Calculated properties

single gas-phase pair of neutral H and S atoms, lowest state found, E(AB) − E(A) − E(B) | scalar-relativistic ωB97M-V (remark: not checked against measurements) | interaction energy ΔE_int at 0.25 Å 269.3 eV | interaction energy ΔE_int at 0.3 Å 191.2 eV | interaction energy ΔE_int at 0.35 Å 141.1 eV | interaction energy ΔE_int at 0.4 Å 106.1 eV | interaction energy ΔE_int at 0.45 Å 80.10 eV | interaction energy ΔE_int at 0.5 Å 60.33 eV
α-Al2O3 (space group R-3c), C on O's site next to interstitial H, charge +1, atom: O with 1 C at 1.71 Å and 3 Al at 1.84 to 2.04 Å, 1.7 Å from the defect | PBEsol ΔSCF on r2SCAN geometries (remark: such values missed their lab check) | O 1s BE shift vs. pristine crystal 1.37 eV
SiO* → O* + Si* on Si-terminated tetragonal WSi2(112) | harmonic transition-state theory on rev-vdW-DF2 (remark: this method missed its lab check on barriers; the surface itself rearranges) | log10 of the reverse rate coefficient in s⁻¹ per surface site at 300 °C, for unit coverages of the reacting species 9.6
2×2 Ga adatom structure of clean GaN(000-1), reaction C3H8(g) → CH(CH3)2* + H* (dissociative adsorption; CH(CH3)2 goes to the Ga adatom and H to the N rest atom) at an adatom and the nearest rest atom (bare Ga and bare N), 1.05 nm² supercell | transition-state theory on RPBE//r2SCAN+rVV10 (remark: r2SCAN+rVV10 missed its lab check on barriers) | decadic logarithm of the rate per available site in 1/s, from the gas phase over the barrier, at 1 Torr and 700 °C -5.7 | decadic logarithm of the rate per available site in 1/s, from the gas phase over the barrier, at 1 Torr and 900 °C -4.3 | decadic logarithm of the rate per available site in 1/s, from the gas phase over the barrier, at 1 Torr and 1100 °C -3.3
Si-doped orthorhombic Pbcn HfO2 with 3.12% of cation sites doped, relaxed lattice parameters and positions (zero stress), one Hf31SiO64 SQS, no configurational averaging | HSE06 on r2SCAN+rVV10 geometries (remark: not checked against measurements) | theoretical E_gap (counting any defect levels) 6.19 eV
gaseous SrCl⁺, singlet, cation of: strontium monochloride | ωB97X-D3(BJ) | ZPVE 0.024 eV | harmonic frequency 384 1/cm
zinc-blende SiGe (space group F-43m), interstitial W, an ordered alloy, net spin 1 μB at charge +1 and 0 μB at charge 0 | HISS (remark: other motions may carry the capture; such barriers missed their lab check, and real ones can be far lower) | nonradiative electron capture barrier in the Marcus approximation, charge state +1 before capture 1.32 eV
O vacancy in the vicinity of the a-InGaZnO4/a-SiO2 interface (model no. 2), 5.7 Å from interface 2 in a-SiO2, coordinated by 2 Si | HSE06 (remark: one site in one model; a metastable level; not converged with the cell's size; this method missed its lab check) | +1/0 trap level above the valence band edge of amorphous InGaZnO4 2.34 eV | depth of the (+1/0) defect level below the conduction band edge of amorphous InGaZnO4 0.28 eV | +1/0 trap level above the valence band edge of amorphous SiO2 3.38 eV | depth of the (+1/0) defect level below the conduction band edge of amorphous SiO2 4.09 eV
bare, unpassivated (100) MgO, Cl atom (bonded to Si, and to Mg of the surface; Cl-Si 2.13 Å, Cl-surface Mg 2.74 Å) of intact adsorbed Si2Cl6, surface coverage 0.71 nm⁻² | r2SCAN ΔSCF on r2SCAN+rVV10 geometries (remark: its lab check passed, but had no case like this; a bond of the surface opens) | Cl 2p3/2 BE (vs. E_vac of the adsorbate-free surface, one-point calibration to experiment) 204.05 eV
gaseous C2F5CN, name: pentafluoropropionitrile | B2GP-PLYP-D3(BJ)//ωB97X-D3(BJ) (remark: not checked against measurements; DFT may falsely share the charge between the ion's pieces) | adiabatic ionization energy (the cation is much stretched) 12.37 eV
RhCl3 + Cl⁻ channel of DEA to gaseous RhCl4 | PBE0-D3(BJ)//ωB97X-D3(BJ) (remark: not checked against measurements; a ground state's spin is unsure) | 0 K thermochemical limit for the reaction -1.47 eV
pristine (010) facet of Pnma NiSi (smallest lattice constant b), N atom (in N2; bonded to N) of reacted N2O (split into N2 (on Ni) and O (on Si)), surface coverage 0.89 nm⁻² | r2SCAN+rVV10 (remark: the thin slab distorts; the surface is metastable, as it has a lower form; other products may be lower) | d_N-N 1.10 Å | vertical distance above the highest heavy atom of the adsorbate-free surface 3.3 Å
dissociative electron attachment to gas-phase PH2(OH) forming OH⁻ and PH2 | B2GP-PLYP-D3(BJ)//ωB97X-D3(BJ) (remark: not checked against measurements) | 0 K thermochemical limit for the reaction 1.97 eV
single Pt atom on freestanding graphene with a four-atom vacancy (one C atom and its three neighbours missing) | HSE06+rVV10 on r2SCAN+rVV10 geometries (remark: the same calculation in r2SCAN+rVV10 missed its lab check) | E_ads at the most favorable site, referenced to the isolated atom, positive for binding 5.34 eV | relative energy of the deepest site (zero: adatom on pristine sheet) -3.75 eV
the reaction SiH3OCH(CH3)2* → CH3CH(CH3)O* + SiH3* on Si-terminated C49-TiSi2(021) (axes a < c < b) | rev-vdW-DF2 (remark: not checked against measurements) | ΔE_rxn (species adsorbed separately) -1.37 eV
layered hexagonal (held flat) AlN with La on 16.7% of the cation sites, clamped to the wurtzite phase's (0001) plane at -1% biaxial strain, one quasi-random Al40La8N48 cell | PBEsol (remark: not checked against measurements) | a-axis lattice parameter 3.218 Å | lattice parameter c 5.279 Å
bare Mo(110), reaction HfCl4 → HfCl3* + Cl* at a full inhibitor layer of butylphosphonic acid (bound by BuPO3H2 → PC4H10O3* + ½ H2; 5.9 per nm²), 1.54 nm² cell, gas at 10 Pa | transition-state theory on optB88-vdW//r2SCAN+rVV10 (remark: not checked against measurements; a higher saddle may lie on the way; a product has no bond to the surface, and might desorb; an inhibitor lifts off the surface, over an unknown barrier; from a constrained structure, not a true saddle; includes a rearrangement of the surface; the inhibitors move aside, over an unknown barrier; the product can fall back, so it assumes a further step that takes 1 s; the top may be a constrained point on the way into the layer; with estimated vibrations) | log10(r_net / s⁻¹) per site at 150 °C, competing reactions neglected -12.7 | log10(r_net / s⁻¹) per site at 250 °C, competing reactions neglected -10.4 | log10(r_net / s⁻¹) per site at 350 °C, competing reactions neglected -10.4
Ru(0001) (bare) versus SiOCH, represented by methylated amorphous SiO2 with 2.8 Si–CH3 and 1.4 OH per nm², initial uptake of (1,3-cyclohexadiene)(p-cymene)ruthenium after the inhibitor acetic acid (100 Pa; a full layer wherever it stays), precursor supplied at 10 Pa | transition-state theory on rev-vdW-DF2//r2SCAN+rVV10 (no better than guessing on published processes) (remark: this method missed its lab check on sticking probabilities; first steps on ideal surfaces, not a film's selectivity; one patch of a glass that a learned potential made; the slab may have a lower form; this approach missed its lab check on selectivity; uptake on Ru(0001) is rough; uptake on SiOCH is rough) | log10(R_Ru(0001)/R_SiOCH) for uptake at 150 °C -16.1 | log10(R_Ru(0001)/R_SiOCH) for uptake at 250 °C -11.8
PHBr + H⁻ channel of DEA to gaseous PH2Br | B2GP-PLYP-D3(BJ)//ωB97X-D3(BJ) (remark: not checked against measurements) | 0 K thermochemical limit for the reaction 2.65 eV
Zn single atom on pristine 1H-phase TaS2 monolayer, free-standing, adsorption geometry, 48-atom sheet under periodic boundary conditions | rev-vdW-DF2 | Φ (atom side) 5.51 eV
HfO2:Er (Pca2₁, 18.8% cation-site substitution, 4.69% of O sites vacant for charge balance), cell and ions relaxed to zero stress, single Hf26Er6O61 SQS cell, single-domain state, 1 along the long axis, 3 along P measured from the fluorite phase | HSE06 (remark: not checked against measurements; the polar phase is strongly distorted; functionals disagree widely) | piezoelectric modulus d33 -0.3 pm/V | clamped-film piezoelectric coefficient d33,f along c -0.02 pm/V
rock salt Al0.75Sc0.25N with La on 2.08% of the cation sites, stress-free, one quasi-random Al35Sc12LaN48 cell | r2SCAN+rVV10 | effective number of nearest neighbors of Al 5.7 | d_mean(Al), bond length 2.058 Å | effective number of nearest neighbors of Sc 5.8 | d_mean(Sc), bond length 2.164 Å | effective number of nearest neighbors of La 5.8 | d_mean(La), bond length 2.309 Å
glassy In2O3, In atom (bonded to 5 O at 2.04 to 2.36 Å), no defects, quench #1 | HSE06 on r2SCAN geometries (remark: such values missed their lab check, which had only other elements; a learned potential made the glass) | C_Q(¹¹⁵In) -299 MHz
reaction RuO(dmbd)* → RuO* + dmbd* on Ru(0001), dmbd: 2,3-dimethylbutadiene | optB88-vdW//rev-vdW-DF2 (remark: the same calculation in rev-vdW-DF2 missed its lab check; the barrier may be too low, as DFT didn't follow the whole path; DFT didn't follow the whole path; an earlier saddle may be higher) | ETS − EIS, with the adsorbed reactant as initial state 0.98 eV